Calculated properties

[r²SCAN on r²SCAN+rVV10 geometries] amorphous SiO2 with 4.1 OH per nm², C atom (in C8H18MoN2; bonded to N and 3 C; C-N 1.45 Å, C-C 1.53 Å) of the adsorbed product of the step O-H* + O-Mo(NtBu)2(NMe2)* → (O)2Mo(NtBu)2* + HNMe2 (earlier: Mo(NtBu)2(NMe2)2 binds at O-H and loses NMe2 as HNMe2), coverage 0.69 per nm² (remark: one small patch, and a learned potential made the glass; the surface is metastable, as it has a lower form; the product may have lower forms): net Bader charge of the carbon atom in the ground state = 0.41 e, Bader charge of C with the core hole (hole charge included) = -0.69 e, ΔN_Bader of the adsorbate (core-hole state minus ground state, overestimates charge transfer) = 0.13
[r²SCAN on r²SCAN+rVV10 geometries] clean Ru(0001), C atom (bonded to 2 H and 2 C; one of 2 alike) of intact adsorbed trimethyl(pyrrolidino)silane, surface concentration Γ = 0.99 nm⁻² (remark: the hole is probably overscreened in this small cell): Bader charge of C with the core hole (hole charge included) = -1.09 e, ΔN_Bader of the adsorbate (core-hole state minus ground state, overestimates charge transfer) = 0.43
[r²SCAN on r²SCAN+rVV10 geometries] (-111)-oriented monoclinic HfO2 after surface hydroxylation (2.3 × 10¹⁴ terminal and 2.3 × 10¹⁴ bridging OH groups/cm²), C atom (in C6H18HfN3; bonded to 3 H and N; one of 6 alike) of reacted Hf(NMe2)4 (split into C6H18HfN3 (on Hf and O) and C2H7N (with H from the slab, with no bond to the surface)), surface concentration Γ = 0.76 nm⁻² (remark: other products may be lower): net Bader charge of the carbon atom in the ground state = 0.37 e, Bader charge of C with the core hole (hole charge included) = -0.74 e, ΔN_Bader of the adsorbate (core-hole state minus ground state, overestimates charge transfer) = 0.19, difference between the highest and lowest initial-state C 1s shifts of like atoms = 0.35 eV